Computed values

compound & case & method & remark & lower limit of log10 of the uptake rate on WC(0001) over that on SiOCH (150 °C) & upper limit of log10 of the uptake rate on WC(0001) over that on SiOCH (150 °C) \\
\hline
bare WC(0001), ending in W versus methylated amorphous SiO2 (a model of SiOCH), with 2.8 Si-CH3 and 1.4 OH per nm² & initial uptake of bis(ethylcyclopentadienyl)ruthenium with no inhibitor, gas-phase precursor at a pressure of 10 Pa & transition-state theory on rev-vdW-DF2//r2SCAN+rVV10 (no better than guessing on published processes) & this method missed its lab check on sticking probabilities; first steps on ideal surfaces, not a film's selectivity; one patch of a glass that a learned potential made; the limits are for a further step that takes 1 s or no time; the slab may have a lower form; this approach missed its lab check on selectivity; uptake on SiOCH may be too high; uptake on WC(0001) may be too high & 19.1 & 22.0 \\